Calculated properties

PBE gives ordered Sn₀.₅Ge₀.₅ [P6₃mc] a volume of 30 Å³ per atom.

TPSS predicts that ordered SrZr₀.₅Ti₀.₅O₃ [Amm2] (remark: doubtful) has a volume of 13 Å³ per atom.